First-principles data

| Compound | System | Method | Remark | Result |
|---|---|---|---|---|
| the aqueous cleavage of the Si-N bond of Si(CH3)3-NHSiH3 (a cluster model of SiCN) by water (helped by NH3) | 3 further explicit waters, etchant at 1 mol/L, an alternative to the lowest path found, direct path with no adduct | ωB97M-V/C-PCM//B3LYP-D4 | this method missed its lab check; ωB97M-V's Si-N barriers are far below those from measured etch rates | Gibbs free energy of activation ΔG‡ at 25 °C for the greatest climb from the reactants or any previously reached minimum 134.1 kJ mol⁻¹ |
| aqueous cleavage of the Si-O bond of Si(CH=CH2)(CH3)2-OSiH3 (a cluster model of a silylated oxide or low-k film) by HF with H3O⁺ | 3 more waters included explicitly, 1 mol dm⁻³ etchant with its components already associated, proceeds directly with no adduct | PBE0-D3(BJ)/SMD//B3LYP-D4 | this method missed its lab check | Gibbs free energy of activation ΔG‡ at 25 °C for the greatest climb from the reactants or any previously reached minimum 84.4 kJ mol⁻¹; base-10 logarithm of the per-bond Eyring rate in s⁻¹ at 25 °C and a pre-associated etchant concentration of 1 mol L⁻¹ -2.0 |
| aqueous Si–N bond breaking in Si(OH)₃–N(SiH₃)₂ (model cluster for silicon nitride) by HOAc | associative pathway, 3 additional explicit waters, etchant concentration 1 mol/L | PBE0-D3(BJ)/SMD//B3LYP-D4 | this method missed its lab check; ωB97M-V's Si-N barriers are far below those from measured etch rates | Gibbs free energy of activation ΔG‡ at 25 °C for the greatest climb from the reactants or any previously reached minimum 76.2 kJ mol⁻¹; log10 of the Eyring rate constant per bond (s⁻¹) at 25 °C and 1 M etchant -0.6 |
| the aqueous cleavage of the Mo-O bond of MoO2(OH)-OMoO2OH (a cluster model of MoO3) by HF2⁻ | 2 further explicit waters, etchant at 1 mol/L, a path on which the metal first binds the new group | r2SCAN-D4/SMD//B3LYP-D4 | this method missed its lab check; the metal has fewer neighbors than in many solids, so may react far more easily than its film; the metal may hold too few waters; ωB97M-V's barriers on metals are below measured ones; forms with a further bridge, which can be much lower, were left out | Gibbs free energy of activation ΔG‡ at 25 °C for the greatest climb from the reactants or any previously reached minimum 28.4 kJ mol⁻¹; log10 of the Eyring rate constant per bond (s⁻¹) at 25 °C and 1 M etchant 7.8 |